Simulation summary

Calculations on BaCo2PAs (I4mm) with LDA yield a formation energy of -0.8 eV/atom.
Calculations on LiLaOS (P4/nmm) with PBEsol yield a formation energy of -2.5 eV/atom.
In the lab, BaF2 (Fm-3m) shows a formation enthalpy of -1209 kJ/mol (fluorite). With LDA, we obtain for frankdicksonite (BaF₂) a formation energy of -4.1 eV/atom.
Calculations on Ni₂GeSi (P2₁) with LDA (remark: doubtful: it includes the strain energy of another functional's geometry) yield a formation energy of -0.3 eV/atom.
With PBEsol, we obtain for Ti₂MoHfO₈ (P2) (remark: doubtful: it includes the strain energy of another functional's geometry) a formation energy of -2.9 eV/atom.
With PBE, we obtain for InAuMn₂ (P4/mmm) a formation energy of 0.1 eV/atom.
With PBE, we obtain for Zn₂SSe (P3m1) a formation energy of -0.7 eV/atom.
Calculations on an atomically thin sheet of PtZrSe₂Te₂ with LDA yield a formation energy of -0.6 eV/atom.
Calculations on Si₅Ge₃ (P4̄3m) with SevenNet-0 (machine-learned potential) yield a formation energy of 0.0 eV/atom.
Calculations on LaNbO4 (P2/c) with PBEsol yield a formation energy of -3.3 eV/atom.
When CoAs2 (Pnnm) is measured, the formation enthalpy is -22 kcal/mol (marcasite, 298 K). With r²SCAN, we obtain for marcasite-type CoAs₂ (remark: doubtful: it includes the strain energy of another functional's geometry) a formation energy of -0.3 eV/atom.
With PBE, we obtain for TaTiBa₂O₆ (P4/mmm) a formation energy of -3.0 eV/atom.
With MACE-MPA-0 (machine-learned potential), we obtain for GeBi₂Sb₂Te₇ (P3m1) (remark: doubtful: it includes the strain energy of another functional's geometry) a formation energy of -0.2 eV/atom.
Calculations on MoWSe₃Te (P3m1) with PBEsol (remark: doubtful: it includes the strain energy of another functional's geometry) yield a formation energy of -0.4 eV/atom.
Calculations on TiScY₂O₆ (I4/m) with MACE-MPA-0 (machine-learned potential) yield a formation energy of -3.4 eV/atom.
With PET-OMat-S (machine-learned potential), we obtain for NiCu₇ (Fm3̄m) a formation energy of 0.0 eV/atom.